SrZnB₂O₅ (No. 5) was studied in py-sc-fermi, on r²SCAN's energies with HSE06's band edges (remark: or more), where its EF − EV at 700 K equals 2.26 eV.
Within r²SCAN, Sc₃FeC₄ (No. 71) is found to have a ΔEf of -0.50 eV per atom.
a Pd₈Al₂Sb(511̄) slab (No. 12) was studied in the study of adsorption in HSE06 (starting from r²SCAN's structures), where its hybrid-DFT (HSE06) adsorption energy for *H equals -0.45 eV, its hybrid-DFT (HSE06) adsorption energy for *S equals -0.999 eV and its E_ads(H) − E_ads(S) (HSE06) equals 0.55 eV.
Within r²SCAN, the (211) surface of La4Sb3 (I-43d) is found to have a r²SCAN ΔE_ads(H) of -0.996 eV, a DFT-r2SCAN CO adsorption energy of -3.13 eV and an E_ads(H) − E_ads(CO) (r²SCAN) of 2.14 eV.
Ag₃InGa₂Se₆ (No. 82) (shells: Ag 4d Se 4p) was studied in PBEsol-1/2 on Ag 4d and Se 4p, where its PBEsol-1/2 direct–fundamental gap difference with corrected Ag-4d and Se-4p states equals 0.00 eV.
Within HSE, scheelite-type SrMoO4 (I41/a) is found to have a theoretical band gap of 5.24 eV.
Within BEEF-vdW, on RPBE's structures, an α′-FeCo(110) slab (slab: large) is found to have a ΔE_ads of O* (DFT, BEEF-vdW) of -0.63 eV.
Within r²SCAN+rVV10, Sr2Au3Cd5 (Cmc21) is found to have a mass density of 9.32 g/cm3, a formation energy with respect to competing phases of 31 meV/atom, a cohesive energy of 2.65 eV per atom and a N(EF) of 0.45 per eV per atom.